DFT results

MgHg3Ge2Se8 in C2 (-0.8% biaxial strain in the (001) plane) was studied in GGA-PBE (remark: doubtful), where its hole mass (harmonic mean over directions) equals 0.234 m_e.